| Formula | Symmetry | Theory | Formation energy [eV per atom] |
|---|---|---|---|
| Ni₃Pt₂Fe₃ | #115 | PET-OMat-S (machine-learned potential) | -0.1 |